Computed values

Compound & Space group & Case & Theory & Calculated E$_{gap}$ [eV] & measured \\
\hline
CoNb$_{3}$Hf$_{3}$Sb$_{2}$ & P$\bar{6}$2m & - & HSE12s & 0.00 & - \\
Sn$_{2}$Pd$_{4}$YMg & R$\bar{3}$m & (10$\bar{1}$0)-oriented surface, thickness t = 5.3 Å & DFT-r2SCAN & 0.00 & - \\
AgMo$_{6}$ & Fmmm & (010)-oriented surface, thickness t = 6.6 Å & BEEF-vdW & 0.00 & - \\
Al$_{5}$Rh$_{4}$Ta & P4/mmm & - & DFT-HSE06 & 0.00 & - \\
BaAu2SiSe4 & I222 & (001) surface, 8.2 Å film & DFT-HSE06 & 2.55 & - \\
MnTa & - & (110) thin film, thickness ≈ 13 Å & DFT-HSE06 & 0.00 & - \\
ordered CdSn$_{0.5}$Ge$_{0.5}$P$_{2}$ & I$\bar{4}$ & (100)-oriented surface, thickness t = 14.5 Å & DFT-PBEsol & 0.86 & - \\
AlTa & I4$_{1}$/amd & (100)-oriented surface, thickness t = 9.8 Å & DFT-HSE06 & 0.00 & bulk AlTa (phase not stated): band gap 0 eV (metallic, no gap) \\